Computed values

- rhombohedral ScAlO3 (R3c): PBEsol directionally averaged hole effective mass (harmonic mean) 1.063 mₑ
- orthorhombic Na6SiTe (Pmmm): PET-OMAD-S (machine-learned potential) lowest zone-centre optic mode frequency (negative when imaginary) -57.99 cm^-1
- orthorhombic LiZrNbAg (Pmm2), lattice parameters set to LiZrNbCu values: LDA average DOS within approximately ±0.2 eV of the Fermi level 0.760 states/eV per atom
- orthorhombic InGa2Al2Sb5 (Imm2), (100) biaxial strain, ε∥ = +2%, ε⊥ = 0: PBE+D3(BJ) strain energy per atom 8.947 meV per atom, average of the two in-plane principal stresses (tension taken as positive) 2.212 GPa
- ZnSnO3 (R32), at 2.5 GPa: PBEsol (remark: without LO-TO splitting) highest-frequency Γ mode without LO–TO splitting 654 cm^-1
- ZrPtS2Se2, isolated sheet, -0.75% in-plane biaxial strain: LDA (remark: doubtful) electron affinity χ 5.11 eV
- CuCl2, sheet, +0.5% biaxial strain in its plane: PBE (remark: doubtful) work function 6.50 eV
- orthorhombic ordered HfGa0.5Al0.5 (Cmmm): PET-OMAD-S (machine-learned potential) modulus of rigidity (Hill average) 64.50 GPa, Hill Young's modulus EH 163.9 GPa, νH 0.270, longitudinal wave speed cL in a polycrystal 4.439 km/s, isotropic aggregate VS 2.490 km/s, θD^el 314.2 K